r²SCAN predicts that Mg3MoN4 (P2/c, monoclinic) has a V/N of 10.2 A^3/atom.